DFT results

Ir(111)/LiNbO3(11−20) was studied in r2SCAN+rVV10, where its spacing equals 1.74 Å.
the hexagonal LiO(11-20)/cubic ZnS(110) heterojunction was studied in r2SCAN+rVV10 with HSE06 band edges, where its valence offset (film less substrate) equals -0.602 eV and its conduction offset (film less substrate) equals 0.356 eV.
fcc Pt(100)/cubic CeO2(111) was studied in r2SCAN+rVV10 (remark: this method failed a lab check: work of separation), where its work of separation equals 1.67 J/m².
Within r2SCAN+rVV10, F-43m AlAs(110) on P63/mmc InGaO3(11-20) is found to have a work of separation of 1.74 J/m², a shortest distance across of 1.72 Å and an interface dipole of 1.39 eV.
Within r2SCAN+rVV10, 1T'-MoTe2(001)/orthorhombic Ba2ZnAs2(010) is found to have a shortest distance across of 3.58 Å and an interface dipole of 2.01 eV.
Within r2SCAN, an a-Ba0.5Nb0.5O1.27N0.32 gate dielectric on 4H-SiC (remark: a learned potential made the glass) is found to have an insulator density of 4.60 g/cm³ and an insulator's optical permittivity of 3.68.
Within r2SCAN+rVV10 with HSE06 band edges, cubic ScPt(110)/rhombohedral CaSnF6(01-12) (remark: this method failed a lab check: a barrier's change between two metals on one substrate) is found to have an electron barrier of 0.308 eV and a hole barrier of 7.66 eV.
Pnnm CuSe2(101) on I-42d CuAlTe2(110) was studied in r2SCAN+rVV10 (remark: this method failed a lab check: work of separation), where its work of separation equals 0.442 J/m².
Within r2SCAN+rVV10 with HSE06 band edges, the cubic Rb2S(111)/trigonal SnS2(0001) heterojunction is found to have a valence offset (film less substrate) of 1.51 eV and a conduction offset (film less substrate) of 2.19 eV.
Within r2SCAN, Ga2Fe3Mn3 in Pmmm is found to have a net moment of 0.00 μB per atom.
Within r2SCAN+rVV10 with HSE06 band edges, the ε-GaSe(0001)/trigonal MgBr2(0001) heterojunction is found to have a valence offset (film less substrate) of 2.50 eV and a conduction offset (film less substrate) of -1.18 eV.
Within r2SCAN, PtGe2 on Si(111) is found to have an interface energy of 0.608 J/m².
Within r2SCAN, Ta3HfC4 in Pm-3m is found to have a net moment of 0.00 μB per atom.
Bi(0001)/corundum-type Al2O3(11−20) was studied in r2SCAN+rVV10, where its spacing equals 2.58 Å.
R-3 ZnSnF6(11-20) on P42/mnm MgF2(100) was studied in r2SCAN+rVV10, where its work of separation equals 0.909 J/m², its shortest distance across equals 1.97 Å and its interface dipole equals 0.557 eV.
Within r2SCAN+rVV10 with HSE06 band edges, orthorhombic Cu2GeTe3(010)/cubic Y3Al5O12(110) (remark: this method failed a lab check: a barrier's change between two metals on one substrate) is found to have an electron barrier of 3.24 eV and a hole barrier of 3.01 eV.
RuAl(110)/Sr-terminated SrZrO3(101) was studied in r2SCAN+rVV10, where its spacing equals 2.53 Å.
Within r2SCAN+rVV10, body-centered tetragonal In(101)/tetragonal AgInSe2(110) is found to have a shortest distance across of 2.70 Å and an interface dipole of -0.950 eV.
Fd-3m LaMg2(111) on P63/mmc Ru(0001) was studied in r2SCAN+rVV10, where its work of separation equals 3.43 J/m², its shortest distance across equals 2.43 Å and its contact potential equals -2.02 eV.
Within r2SCAN+rVV10, cubic ZrRu(110)/tetragonal Zr3GeO8(101), fit 2 (remark: this method failed a lab check: work of separation) is found to have a work of separation of 2.87 J/m².
monoclinic Cu2GeSe3(010)/cubic Si(100), fit 2 was studied in r2SCAN+rVV10, where its work of separation equals 1.48 J/m², its shortest distance across equals 2.32 Å and its interface dipole equals 0.0880 eV.
Within r2SCAN+rVV10, α-Ti2Se(100)/cubic Mo3Si(110) is found to have a work of separation of 4.01 J/m², a shortest distance across of 2.44 Å and a contact potential of -0.102 eV.
NiAs-type NiTe was studied in r2SCAN+rVV10, where its bulk modulus equals 112 GPa. Measurements on it find a bulk modulus of 103 GPa.
Within r2SCAN, Ca2SrO3 in Immm is found to have a bulk modulus of 107 GPa.